Calculated properties

crystal  space group  case  theory  remark  result
BaTiOF4  Pbcm, #57  -  HSE  -  electronic contribution to the dielectric constant 2.85; real part of the refractive index 1.69; double refraction 0.171; below-bandgap Fresnel reflectance 0.066; electronic polarizability volume 8.92 Å³ per formula unit
CdSnGeAsP  P1  -  HSE  -  electronic contribution to the dielectric constant 16.3; real part of the refractive index 4.04; double refraction 0.370; below-bandgap Fresnel reflectance 0.364; electronic polarizability volume 24.1 Å³ per formula unit
Eu2BrClF2  P4mm, #99  at a temperature of 300 K  r²SCAN  -  κL along a 2.5 W/m·K; lattice thermal conductivity along [010] 2.5 W/m·K; κL,c 1.2 W/m·K
Y(SeO4)F  C2/m, #12  -  r²SCAN  without LO-TO splitting  highest-frequency Γ mode without LO–TO splitting 959 cm⁻¹